Compound, System, Theory, Remark, Result
bare MgO(100), "ordered monolayer of the carboxylic acid C9H18O2 (R-COOH → RCOO* + H*, R = octyl, H* on a surface anion)", optB88-vdW on rev-vdW-DF2 geometries, this kind of calculation missed its lab check, "most stable coverage by energy per molecule (among 3.25, 3.79 and 4.55) 4.55 molecules/nm²"
bare Ru(0001) surface, "ordered monolayer of the amine C18H39N (R-NH2 → RNH2*, R = octadecyl)", BEEF-vdW on rev-vdW-DF2 geometries, this kind of calculation missed its lab check, "most stable coverage by energy per molecule (among 3.97, 4.54 and 5.29) 5.29 molecules/nm²"
bare Al(111) surface, "ordered monolayer of the alcohol C4H10O (R-OH → RO* + ½ H2, R = butyl)", BEEF-vdW on rev-vdW-DF2 geometries, this kind of calculation missed its lab check, "most stable coverage by energy per molecule (among 3.63, 4.15 and 4.84) 3.63 molecules/nm²"
uncoated rutile-phase SnO₂(110), "ordered monolayer of the carboxylic acid C12H25NO2 (R-COOH → RCOO* + H*, R = 11-aminoundecyl, H* on a surface anion)", BEEF-vdW on rev-vdW-DF2 geometries, "this kind of calculation missed its lab check; sensitive to the slab's thickness; at one density or more, not every molecule is bonded to the surface; at one density or more, protons moved, so the layer isn't quite the equation's product", "most stable coverage by energy per molecule (among 2.33, 3.11 and 4.66) 2.33 molecules/nm²"
bare (100) surface of ZrN, "ordered monolayer of the phosphonic acid C6H7O3P (R-PO(OH)2 → RPO3H* + ½ H2, R = phenyl)", rev-vdW-DF2, this kind of calculation missed its lab check, "most stable coverage by energy per molecule (among 3.18, 3.82 and 4.77) 3.82 molecules/nm²"
uncoated wurtzite-phase ZnO (101̄0), "ordered monolayer of the phosphonic acid C2H7O3P (R-PO(OH)2 → RPO3H* + H*, R = ethyl, H* on a surface anion)", optB88-vdW on rev-vdW-DF2 geometries, "this kind of calculation missed its lab check; at one density or more, a proton has passed between the heads, so the equation gives their average form; at one density or more, protons moved, so the layer isn't quite the equation's product", "most stable coverage by energy per molecule (among 2.39, 2.98 and 3.98) 2.39 molecules/nm²"
"bare tetragonal SrTiO3(001), SrO-ended", "ordered monolayer of the sulfonic acid C4H10O3S (R-SO3H → RSO3* + H*, R = butyl, H* on a surface anion)", BEEF-vdW on rev-vdW-DF2 geometries, this kind of calculation missed its lab check, "most stable coverage by energy per molecule (among 2.2, 3.3 and 4.95) 2.20 molecules/nm²"
"Si(111), with one OH on each top Si atom", "ordered monolayer of the aminosilane C8H21NSi (O-H* + R-SiMe2(NMe2) → O-SiMe2R* + HNMe2, R = butyl)", BEEF-vdW on rev-vdW-DF2 geometries, this kind of calculation missed its lab check, "most stable coverage by energy per molecule (among 2.23, 2.61 and 3.13) 2.23 molecules/nm²"
bare W(110), "ordered monolayer of the carboxylic acid C7HF5O2 (R-COOH → RCOO* + ½ H2, R = pentafluorophenyl)", BEEF-vdW on rev-vdW-DF2 geometries, "this kind of calculation missed its lab check; at one density or more, a carboxylate has bent over, and binds through its carbon too", "most stable coverage by energy per molecule (among 2.83, 3.54 and 4.04) 4.04 molecules/nm²"
clean h-La₂O₃(0001) surface, "ordered monolayer of the carboxylic acid C5H10O2 (R-COOH → RCOO* + H*, R = butyl, H* on a surface anion)", optB88-vdW on rev-vdW-DF2 geometries, "this kind of calculation missed its lab check; at one density or more, includes a rearrangement of the surface", "most stable coverage by energy per molecule (among 2.99, 3.74 and 4.99) 3.74 molecules/nm²"
uncoated rutile-phase TiO₂(110), "ordered monolayer of the carboxylic acid C3H6O2 (R-COOH → RCOO* + H*, R = ethyl, H* on a surface anion)", optB88-vdW on rev-vdW-DF2 geometries, "this kind of calculation missed its lab check; sensitive to the slab's thickness; at one density or more, not every molecule is bonded to the surface; at one density or more, protons moved, so the layer isn't quite the equation's product", "most stable coverage by energy per molecule (among 2.61, 3.49 and 5.23) 2.61 molecules/nm²"
bare (110) surface of RuAl, "ordered monolayer of the thiol C4H10S (R-SH → RS* + ½ H2, R = butyl)", rev-vdW-DF2, this kind of calculation missed its lab check; r2SCAN+rVV10's magnetism here may be an artefact, "most stable coverage by energy per molecule (among 3.19, 3.99 and 5.32) 3.99 molecules/nm²"